Computed values

MnIrO4 (I41md), temperature: 300
functional: Boltzmann equation in the hybrid HSE06
phonon ⟨Γ/ω⟩ at 300 K (HSE06, BTE): 0.50 %
coherence fraction κC/κL at 300 K (HSE06, BTE): 0.00 %

ZrCu2Cs2S4 (#21)
functional: HSE06
calculated smallest valence-to-conduction band separation at the same k-point: 3.26 eV

zinc-blende ZnTe
functional: r2SCAN+rVV10
phonon thermal conductivity κph in the direction where it is highest, from the Boltzmann equation with r2SCAN at 300 K: 20.38 W/mK

Y6CN2 (#12), (20-1) surface
functional: r2SCAN+rVV10
surface energy per unit area: 1.08 J m⁻²